Simulation summary

- ScPdBC [P4/nmm]: r2SCAN width of the hyperbolic energy window 0.00 eV, CIELAB chroma C*$_{ab}$ 5, color coordinate L* 69, CIELAB a* 1, b* component in CIE L*a*b* color space -4, smallest principal plasma frequency ħω_p 3.01 eV
- AlSb$_2$Ti$_5$ [I4/mcm]: r2SCAN width of the hyperbolic energy window 0.00 eV, CIELAB chroma C*$_{ab}$ 5, color coordinate L* 73, CIELAB a* 3, b* component in CIE L*a*b* color space 3, smallest principal plasma frequency ħω_p 1.78 eV
- AsBiSc$_2$ [R$\bar{3}$m]: r2SCAN+rVV10 width of the hyperbolic energy window 0.00 eV, CIELAB chroma C*$_{ab}$ 6, color coordinate L* 71, CIELAB a* 0.00, b* component in CIE L*a*b* color space -6, smallest principal plasma frequency ħω_p 2.61 eV
- CSi$_3$Y$_5$ [P6$_3$/mcm]: r2SCAN width of the hyperbolic energy window 0.00 eV, CIELAB chroma C*$_{ab}$ 8, color coordinate L* 73.3, CIELAB a* -7, b* component in CIE L*a*b* color space 4, smallest principal plasma frequency ħω_p 1.15 eV
- Ho$_2$MnSi$_2$ [C2/m]: r2SCAN width of the hyperbolic energy window 0.00 eV, CIELAB chroma C*$_{ab}$ 3, color coordinate L* 74.3, CIELAB a* 1, b* component in CIE L*a*b* color space 2, solar absorptance α$_s$ (flat surface) 50 %
- Al$_2$B$_2$Fe$_3$ [Cmmm]: r2SCAN width of the hyperbolic energy window 0.00 eV, CIELAB chroma C*$_{ab}$ 5, color coordinate L* 73, CIELAB a* 4, b* component in CIE L*a*b* color space 3, smallest principal plasma frequency ħω_p 1.90 eV
- In$_8$Se [I4/mmm]: r2SCAN width of the hyperbolic energy window 0.00 eV, CIELAB chroma C*$_{ab}$ 3, color coordinate L* 92.3, CIELAB a* -1, b* component in CIE L*a*b* color space 3, smallest principal plasma frequency ħω_p 5.52 eV
- Co$_2$Si [Pnma]: r2SCAN width of the hyperbolic energy window 0.00 eV, CIELAB chroma C*$_{ab}$ 5, color coordinate L* 79.4, CIELAB a* 0.00, b* component in CIE L*a*b* color space 5, smallest principal plasma frequency ħω_p 2.67 eV
- Ge$_2$Pd$_{13}$ [P$\bar{1}$]: r2SCAN+rVV10 width of the hyperbolic energy window 0.00 eV, CIELAB chroma C*$_{ab}$ 5, color coordinate L* 83, CIELAB a* 1, b* component in CIE L*a*b* color space 5, smallest principal plasma frequency ħω_p 3.59 eV
- Sc2BiSe [P-6m2]: r2SCAN+rVV10 width of the hyperbolic energy window 0.00 eV, CIELAB chroma C*$_{ab}$ 3, color coordinate L* 65, CIELAB a* 3, b* component in CIE L*a*b* color space 0.0, smallest principal plasma frequency ħω_p 3.00 eV
- TiNb3S6 [P6322]: r2SCAN width of the hyperbolic energy window 0.00 eV, CIELAB chroma C*$_{ab}$ 6, color coordinate L* 70, CIELAB a* 2, b* component in CIE L*a*b* color space 6, solar absorptance α$_s$ (flat surface) 60 %
- CaIn$_4$Ni [Cmcm]: r2SCAN width of the hyperbolic energy window 0.00 eV, CIELAB chroma C*$_{ab}$ 2, color coordinate L* 84.1, CIELAB a* 1, b* component in CIE L*a*b* color space 2, smallest principal plasma frequency ħω_p 4.23 eV
- InTh$_3$ [Pm$\bar{3}$m]: r2SCAN width of the hyperbolic energy window 0.00 eV, CIELAB chroma C*$_{ab}$ 0.0, color coordinate L* 88, CIELAB a* 0.00, b* component in CIE L*a*b* color space 0.0, smallest principal plasma frequency ħω_p 4.34 eV
- BMoNb [Cmcm]: r2SCAN width of the hyperbolic energy window 0.00 eV, CIELAB chroma C*$_{ab}$ 3, color coordinate L* 78.6, CIELAB a* 0.00, b* component in CIE L*a*b* color space 3, smallest principal plasma frequency ħω_p 4.37 eV
- AlC$_2$Hf$_4$ [P6$_3$/mmc]: r2SCAN width of the hyperbolic energy window 0.00 eV, CIELAB chroma C*$_{ab}$ 8, color coordinate L* 69, CIELAB a* 8, b* component in CIE L*a*b* color space 3, smallest principal plasma frequency ħω_p 1.91 eV
- InSnSb [Imm2]: r2SCAN width of the hyperbolic energy window 0.00 eV, CIELAB chroma C*$_{ab}$ 0.0, color coordinate L* 90.3, CIELAB a* 0.00, b* component in CIE L*a*b* color space 0.0, smallest principal plasma frequency ħω_p 6.91 eV
- Al$_2$Pd$_5$Y [I4/mmm]: r2SCAN width of the hyperbolic energy window 0.00 eV, CIELAB chroma C*$_{ab}$ 3.8, color coordinate L* 74, CIELAB a* 0.00, b* component in CIE L*a*b* color space -4, smallest principal plasma frequency ħω_p 3.23 eV
- SmRhSn [P-62m]: r2SCAN width of the hyperbolic energy window 0.00 eV, CIELAB chroma C*$_{ab}$ 5, color coordinate L* 76, CIELAB a* -4, b* component in CIE L*a*b* color space 3, smallest principal plasma frequency ħω_p 2.73 eV
- NTi$_3$ [R$\bar{3}$c]: r2SCAN width of the hyperbolic energy window 0.00 eV, CIELAB chroma C*$_{ab}$ 6, color coordinate L* 78.1, CIELAB a* -3, b* component in CIE L*a*b* color space 5, smallest principal plasma frequency ħω_p 2.40 eV
- Bi$_2$Cs$_5$ [Ibam]: r2SCAN width of the hyperbolic energy window 0.00 eV, CIELAB chroma C*$_{ab}$ 8, color coordinate L* 62, CIELAB a* -4, b* component in CIE L*a*b* color space -7, smallest principal plasma frequency ħω_p 0.50 eV
- NiPt2 [Pnma]: r2SCAN width of the hyperbolic energy window 0.00 eV, CIELAB chroma C*$_{ab}$ 3, color coordinate L* 87.3, CIELAB a* 1, b* component in CIE L*a*b* color space 3, smallest principal plasma frequency ħω_p 4.23 eV
- Pr2Zn3Ge6 [Cmcm]: r2SCAN width of the hyperbolic energy window 0.00 eV, CIELAB chroma C*$_{ab}$ 3, color coordinate L* 79, CIELAB a* 0.00, b* component in CIE L*a*b* color space -3, smallest principal plasma frequency ħω_p 1.73 eV
- Ca$_3$Ge$_4$Pd$_4$ [Immm]: r2SCAN width of the hyperbolic energy window 0.00 eV, CIELAB chroma C*$_{ab}$ 6, color coordinate L* 78.8, CIELAB a* -2, b* component in CIE L*a*b* color space 5, smallest principal plasma frequency ħω_p 3.12 eV
- Ni$_3$Si [Pm$\bar{3}$m]: r2SCAN+rVV10 width of the hyperbolic energy window 0.00 eV, CIELAB chroma C*$_{ab}$ 5, color coordinate L* 86, CIELAB a* -2, b* component in CIE L*a*b* color space 5, smallest principal plasma frequency ħω_p 2.00 eV
- Fe8Ir [I4/mmm]: r2SCAN width of the hyperbolic energy window 0.00 eV, CIELAB chroma C*$_{ab}$ 3, color coordinate L* 78, CIELAB a* 0.00, b* component in CIE L*a*b* color space 3, smallest principal plasma frequency ħω_p 5.14 eV
- Al$_5$Mn$_3$ [P4/mmm]: r2SCAN width of the hyperbolic energy window 0.00 eV, CIELAB chroma C*$_{ab}$ 2, color coordinate L* 82, CIELAB a* -1, b* component in CIE L*a*b* color space 2, smallest principal plasma frequency ħω_p 2.53 eV
- CrTiVTe4 [Cm]: r2SCAN width of the hyperbolic energy window 0.00 eV, CIELAB chroma C*$_{ab}$ 3, color coordinate L* 66, CIELAB a* -1, b* component in CIE L*a*b* color space -3, solar absorptance α$_s$ (flat surface) 62 %
- MoNZr [P4/nmm]: r2SCAN width of the hyperbolic energy window 0.00 eV, CIELAB chroma C*$_{ab}$ 7, color coordinate L* 71, CIELAB a* 2, b* component in CIE L*a*b* color space -7, smallest principal plasma frequency ħω_p 4.71 eV
- In$_5$IrSr [P4/mmm]: r2SCAN width of the hyperbolic energy window 0.00 eV, CIELAB chroma C*$_{ab}$ 2, color coordinate L* 83, CIELAB a* 0.00, b* component in CIE L*a*b* color space 2, smallest principal plasma frequency ħω_p 4.53 eV
- Sc3InO [Pm-3m]: r2SCAN width of the hyperbolic energy window 0.00 eV, CIELAB chroma C*$_{ab}$ 8, color coordinate L* 78, CIELAB a* -8, b* component in CIE L*a*b* color space -1, smallest principal plasma frequency ħω_p 3.44 eV
- GeV$_5$ [Cmmm]: r2SCAN width of the hyperbolic energy window 0.00 eV, CIELAB chroma C*$_{ab}$ 3, color coordinate L* 77, CIELAB a* 2, b* component in CIE L*a*b* color space -1, smallest principal plasma frequency ħω_p 2.60 eV
- Pd6Au5Ge [Immm]: r2SCAN width of the hyperbolic energy window 0.00 eV, CIELAB chroma C*$_{ab}$ 6, color coordinate L* 81, CIELAB a* 1, b* component in CIE L*a*b* color space 6, smallest principal plasma frequency ħω_p 4.82 eV